Computed values

orthorhombic LaZnAl (Imm2, No. 44) | GGA-PBEsol | formation energy: -0.4 eV per atom
TiPdAl (P63/mmc) | r²SCAN | formation energy: -0.7 eV per atom
orthorhombic Zr3Sb (Pmmn, No. 59) | optB86b-vdW (remark: doubtful: it includes the strain energy of another functional's geometry) | formation energy: -0.4 eV per atom
tetragonal Ru2GaAl (P4/mmm, No. 123) | MACE-MPA-0 (machine-learned potential) | formation energy: -0.5 eV per atom
MgNiCuZn (F-43m) | SCAN (remark: doubtful: it includes the strain energy of another functional's geometry) | formation energy: -0.1 eV per atom
In6P3SbAs2 (Cm) | PBEsol+D3(BJ) (remark: doubtful: it includes the strain energy of another functional's geometry) | formation energy: -0.1 eV per atom
triclinic Zn2P2Se5S (P1, No. 1) | rVV10 | formation energy: -0.3 eV per atom
tetragonal HfZrSn2S8 (I-4m2, No. 119) | r²SCAN+SOC | formation energy: -1.0 eV per atom
cubic TiMnRhSn (F-43m, No. 216) | SCAN | formation energy: -0.5 eV per atom
orthorhombic Sr2IrRuFe2Si4 (C222, No. 21) | r²SCAN+rVV10 | formation energy: -0.5 eV per atom
orthorhombic Sr2Al3 (Fdd2, No. 43) | PET-OMAD-S (machine-learned potential) | formation energy: -0.2 eV per atom
rhombohedral MgCd2ZnS4 (R3m, No. 160) | r²SCAN | formation energy: -1.1 eV per atom
tetragonal Li6S2Se (I4/mmm, No. 139) | RPA@r²SCAN | formation energy: -1.5 eV per atom
rhombohedral Ba2CuAu (R3m, No. 160) | GGA-PBEsol | formation energy: -0.4 eV per atom
tetragonal Sc2PSe (P4/mmm, No. 123) | TPSS | formation energy: -1.7 eV per atom
orthorhombic Ca2TaNO3 (Cmcm, No. 63) | DFT-LDA (remark: doubtful: it includes the strain energy of another functional's geometry) | formation energy: -2.9 eV per atom
ScHfS (P4/nmm) | DFT-LDA (remark: doubtful: it includes the strain energy of another functional's geometry) | formation energy: -1.3 eV per atom
tetragonal CaMnCoP2 (I-4m2, No. 119) | PET-OMat-S (machine-learned potential) | formation energy: -0.9 eV per atom
rhombohedral BaZrN2 (R-3m, No. 166) | r²SCAN | formation energy: -1.4 eV per atom
rhombohedral ScInS2 (R3m, No. 160) | PET-OMAD-S (machine-learned potential) | formation energy: -1.3 eV per atom
trigonal TiZr4S3Se7 (P3m1, No. 156) | r²SCAN+rVV10 | formation energy: -1.6 eV per atom
rhombohedral Au2CuSn (R3m, No. 160) | r²SCAN+D3(BJ)-ATM | formation energy: 0.0 eV per atom
cubic TaSi (P2_13, No. 198) | r²SCAN | formation energy: -0.5 eV per atom
cubic AgAuSn (F-43m, No. 216) | r²SCAN | formation energy: 0.0 eV per atom
tetragonal Na2BaSnO4 (I-42m, No. 121) | r²SCAN | formation energy: -2.1 eV per atom
W2PtPd3 (Pmm2) | GGA-PBEsol | formation energy: -0.2 eV per atom
Pt4AlGa3Ge4 (P-43m) | PET-OMat-S (machine-learned potential) | formation energy: -0.5 eV per atom
orthorhombic Ba2MgCdGa6 (C222, No. 21) | GGA-PBEsol | formation energy: -0.4 eV per atom
rhombohedral BaAg3Si (R3m, No. 160) | r²SCAN+SOC | formation energy: -0.2 eV per atom
HfPb2GeO8 (Cmm2) | optPBE-vdW | formation energy: -1.8 eV per atom
tetragonal strontium zirconate | DFT-LDA (remark: doubtful: it includes the strain energy of another functional's geometry) | formation energy: -3.7 eV per atom; vs observed: SrZrO3 (Pnma): formation enthalpy = -1767.3 kJ/mol (298 K)
triclinic PtGe3S4Se2Te2 (P1, No. 1) | r²SCAN+D3(BJ) | formation energy: -0.3 eV per atom